{"formula": "LaAgMo2O8", "sg": "I-4", "case": "at 5 GPa", "xc": "DFT-PBEsol", "static dielectric constant κ": 14.1}